## Mg2 Te3 Zn1 [Cc, no. 9]
r²SCAN+rVV10 results
shear modulus of elasticity: 16 GPa
modulus of elasticity: 43 GPa

## Be2 O7 Si1 Y2 [P21, no. 4]
r²SCAN results
shear modulus of elasticity: 93 GPa
modulus of elasticity: 236 GPa

## GaAl2Sb3 [Pmn21]
r²SCAN+rVV10 results
shear modulus of elasticity: 33 GPa
modulus of elasticity: 83 GPa

## Si1 Zr1 [Pnma, no. 62]
r²SCAN results
shear modulus of elasticity: 97 GPa
modulus of elasticity: 239 GPa

## Ge4 S1 Se3 [P63mc, no. 186]
r²SCAN+rVV10 results
shear modulus of elasticity: 22 GPa
modulus of elasticity: 55 GPa

## C3 Ca2 Hf3 O2 [I4/mmm, no. 139]
r²SCAN results
shear modulus of elasticity: 136 GPa
modulus of elasticity: 325 GPa

## N6 Ti5 [Cmcm, no. 63]
r²SCAN results
shear modulus of elasticity: 155 GPa
modulus of elasticity: 388 GPa

## Mg5Bi2Te2 [P42/nmc]
r²SCAN+rVV10 results
shear modulus of elasticity: 16 GPa
modulus of elasticity: 42 GPa

## S5 V2 [P-3m1, no. 164]
r²SCAN+rVV10 results
shear modulus of elasticity: 18 GPa
modulus of elasticity: 44 GPa

## Na3As [P63/mmc]
r²SCAN+rVV10 results
shear modulus of elasticity: 16 GPa
modulus of elasticity: 40 GPa

## Be1 Mn1 O5 Sr2 [Imma, no. 74]
r²SCAN results
shear modulus of elasticity: 91 GPa
modulus of elasticity: 227 GPa

## chalcopyrite BeGeP2
r²SCAN+rVV10 results
shear modulus of elasticity: 71 GPa
modulus of elasticity: 170 GPa

## Mn3Ir5 [Cmmm]
r²SCAN results
shear modulus of elasticity: 156 GPa
modulus of elasticity: 388 GPa

## Hf1 Ru2 Si2 [I4/mmm, no. 139]
r²SCAN results
shear modulus of elasticity: 89 GPa
modulus of elasticity: 234 GPa

## C3 Ti2 W2 [Cmmm, no. 65]
PBEsol results
shear modulus of elasticity: 178 GPa
modulus of elasticity: 442 GPa

## Ta3NbNi2 [Fmm2]
r²SCAN results
shear modulus of elasticity: 90 GPa
modulus of elasticity: 238 GPa

## Ru2 Si2 Y1 [I4/mmm, no. 139]
r²SCAN results
shear modulus of elasticity: 88 GPa
modulus of elasticity: 223 GPa

## Ba5 Cl10 O8 Si4 [P-3m1, no. 164]
r²SCAN results
shear modulus of elasticity: 14 GPa
modulus of elasticity: 35 GPa

## Ti8C2N3 [R-3m]
r²SCAN results
shear modulus of elasticity: 116 GPa
modulus of elasticity: 292 GPa

## H17 Mn4 O23 P9 [P1, no. 1]
r²SCAN+U+rVV10 results
shear modulus of elasticity: 7 GPa
modulus of elasticity: 18 GPa

## Cs1 Ga3 Te3 Th3 [C2/m, no. 12]
r²SCAN+rVV10 results
shear modulus of elasticity: 24 GPa
modulus of elasticity: 59 GPa

## Al1 Bi1 Hf2 O16 Ti4 [P2/c, no. 13]
r²SCAN+rVV10 results
shear modulus of elasticity: 90 GPa
modulus of elasticity: 234 GPa

## Co1 Mn1 Ti2 [Fm-3m, no. 225]
r²SCAN results
shear modulus of elasticity: 98 GPa
modulus of elasticity: 249 GPa

## As4 Ru6 Y1 [P-6m2, no. 187]
r²SCAN results
shear modulus of elasticity: 101 GPa
modulus of elasticity: 263 GPa